Q: What does r²SCAN+rVV10 give for C14H14CuN4O8 (P-1, No. 2)?
A: The elastic stiffness C24 is 0.8 GPa, the elastic stiffness C25 is -2.9 GPa, the elastic stiffness C26 is -2.0 GPa, the elastic stiffness C34 is -10.6 GPa, the elastic stiffness C35 is -8.3 GPa and the elastic stiffness C36 is -0.4 GPa.

Q: What does r2SCAN give for La2FeN2 (I4/mmm)?
A: The elastic stiffness C11 is 184 GPa, the elastic stiffness C12 is 79.3 GPa, the elastic stiffness C13 is 66.6 GPa, the elastic stiffness C33 is 231 GPa, the elastic stiffness C44 is 55.8 GPa and the elastic stiffness C66 is 77.3 GPa.

Q: What does r2SCAN give for BiTi2TaO8 (C2/m, No. 12)?
A: The elastic stiffness C46 is 1.8 GPa.

Task: estimate the r2SCAN result for AgCu2F8 (P21/c, No. 14).
Answer: elastic stiffness C44 11.2 GPa, elastic stiffness C55 7.0 GPa, elastic stiffness C66 19.2 GPa, elastic stiffness C15 -4.1 GPa, elastic stiffness C25 1.4 GPa and elastic stiffness C35 4.4 GPa